{"formula": "Ca4TlPb3", "sg": "I4/mmm, #139", "xc": "r2SCAN meta-GGA", "intermediate principal plasma energy normalized to the largest": 1, "flat-surface solar absorptance [%]": 33, "visible light transmission (VLT) at 10 nm film thickness [%]": 51, "−ε′/ε″ (800 nm)": 1.45, "optical reflectance for 800 nm light [%]": 75, "difference in reflectivity between polarization directions at a wavelength of 800 nm [points]": 35}
{"formula": "Ta3N2", "sg": "P63/mmc", "xc": "r²SCAN+rVV10", "intermediate principal plasma energy normalized to the largest": 1, "flat-surface solar absorptance [%]": 51, "visible light transmission (VLT) at 10 nm film thickness [%]": 26, "−ε′/ε″ (633 nm)": 0.00, "optical reflectance for 633 nm light [%]": 52, "difference in reflectivity between polarization directions at a wavelength of 633 nm [points]": 15}
{"formula": "Mg3Pt3Ge4", "sg": "Im-3m", "xc": "r2SCAN meta-GGA", "intermediate principal plasma energy normalized to the largest": 1, "flat-surface solar absorptance [%]": 37, "visible light transmission (VLT) at 10 nm film thickness [%]": 21, "−ε′/ε″ (633 nm)": 0.19, "optical reflectance for 633 nm light [%]": 56, "difference in reflectivity between polarization directions at a wavelength of 633 nm [points]": 0}
{"formula": "δ′-Ti2N", "xc": "r2SCAN meta-GGA", "intermediate principal plasma energy normalized to the largest": 1, "flat-surface solar absorptance [%]": 43, "visible light transmission (VLT) at 200 nm film thickness [%]": 0.00, "−ε′/ε″ (555 nm)": 0.06, "optical reflectance for 555 nm light [%]": 54, "difference in reflectivity between polarization directions at a wavelength of 555 nm [points]": 8}
{"formula": "Lu2Sc4SiS5", "sg": "C2/m, #12", "xc": "r2SCAN meta-GGA", "intermediate principal plasma energy normalized to the largest": 0.95, "flat-surface solar absorptance [%]": 46, "visible light transmission (VLT) at 200 nm film thickness [%]": 1, "−ε′/ε″ (555 nm)": 0.00, "optical reflectance for 555 nm light [%]": 21, "difference in reflectivity between polarization directions at a wavelength of 555 nm [points]": 3}
{"formula": "U2Mn2C3", "sg": "C2/m, #12", "xc": "r2SCAN meta-GGA", "intermediate principal plasma energy normalized to the largest": 0.61, "flat-surface solar absorptance [%]": 41, "visible light transmission (VLT) at 10 nm film thickness [%]": 20, "−ε′/ε″ (633 nm)": 0.01, "optical reflectance for 633 nm light [%]": 57, "difference in reflectivity between polarization directions at a wavelength of 633 nm [points]": 12}
{"formula": "HgTe2", "sg": "P-4m2, #115", "xc": "r²SCAN+rVV10", "intermediate principal plasma energy normalized to the largest": 1, "flat-surface solar absorptance [%]": 35, "visible light transmission (VLT) at 10 nm film thickness [%]": 26, "−ε′/ε″ (633 nm)": 0.47, "optical reflectance for 633 nm light [%]": 62, "difference in reflectivity between polarization directions at a wavelength of 633 nm [points]": 23}
{"formula": "YScTe6", "sg": "Amm2", "xc": "r²SCAN+rVV10", "intermediate principal plasma energy normalized to the largest": 0.96, "flat-surface solar absorptance [%]": 42, "visible light transmission (VLT) at 10 nm film thickness [%]": 50, "−ε′/ε″ (1064 nm)": 2.25, "optical reflectance for 1064 nm light [%]": 69, "difference in reflectivity between polarization directions at a wavelength of 1064 nm [points]": 64}
{"formula": "ZnZr6S4", "sg": "Cmcm, #63", "xc": "r2SCAN meta-GGA", "intermediate principal plasma energy normalized to the largest": 0.87, "flat-surface solar absorptance [%]": 42, "visible light transmission (VLT) at 10 nm film thickness [%]": 27, "−ε′/ε″ (633 nm)": 0.17, "optical reflectance for 633 nm light [%]": 57, "difference in reflectivity between polarization directions at a wavelength of 633 nm [points]": 2}
{"formula": "TiNb2S9", "sg": "P21/m", "xc": "r2SCAN meta-GGA", "intermediate principal plasma energy normalized to the largest": 0.38, "flat-surface solar absorptance [%]": 58, "visible light transmission (VLT) at 10 nm film thickness [%]": 57, "−ε′/ε″ (633 nm)": 0.00, "optical reflectance for 633 nm light [%]": 38, "difference in reflectivity between polarization directions at a wavelength of 633 nm [points]": 24}
{"formula": "C14 Laves phase TbRe2", "xc": "r2SCAN meta-GGA", "intermediate principal plasma energy normalized to the largest": 0.90, "flat-surface solar absorptance [%]": 36, "visible light transmission (VLT) at 10 nm film thickness [%]": 17, "−ε′/ε″ (800 nm)": 0.15, "optical reflectance for 800 nm light [%]": 66, "difference in reflectivity between polarization directions at a wavelength of 800 nm [points]": 10}
{"formula": "Si2As2Te5", "sg": "P-3m1, #164", "xc": "r²SCAN+D4", "remark": "only rough, in a semimetal", "intermediate principal plasma energy normalized to the largest": 1}
{"formula": "Zr3As2Se2", "sg": "R-3m", "xc": "r2SCAN meta-GGA", "intermediate principal plasma energy normalized to the largest": 1, "flat-surface solar absorptance [%]": 55, "visible light transmission (VLT) at 10 nm film thickness [%]": 43, "−ε′/ε″ (633 nm)": 0.00, "optical reflectance for 633 nm light [%]": 30, "difference in reflectivity between polarization directions at a wavelength of 633 nm [points]": 1}
{"formula": "layered perovskite Sr2MoO4", "sg": "I4/mmm", "xc": "r2SCAN meta-GGA", "intermediate principal plasma energy normalized to the largest": 0.13, "flat-surface solar absorptance [%]": 66, "visible light transmission (VLT) at 10 nm film thickness [%]": 80, "−ε′/ε″ (633 nm)": 0.00, "optical reflectance for 633 nm light [%]": 26, "average interband ε2 from 800 to 2500 nm": 2.1}
{"formula": "Li16Cu5Al11", "sg": "F-43m, #216", "xc": "r2SCAN meta-GGA", "intermediate principal plasma energy normalized to the largest": 1, "flat-surface solar absorptance [%]": 35, "visible light transmission (VLT) at 10 nm film thickness [%]": 43, "−ε′/ε″ (633 nm)": 0.44, "optical reflectance for 633 nm light [%]": 47, "difference in reflectivity between polarization directions at a wavelength of 633 nm [points]": 0}
{"formula": "B2 RuAl", "xc": "r2SCAN meta-GGA", "intermediate principal plasma energy normalized to the largest": 1, "flat-surface solar absorptance [%]": 30, "visible light transmission (VLT) at 10 nm film thickness [%]": 67, "−ε′/ε″ (633 nm)": 1.70, "optical reflectance for 633 nm light [%]": 67, "difference in reflectivity between polarization directions at a wavelength of 633 nm [points]": 0}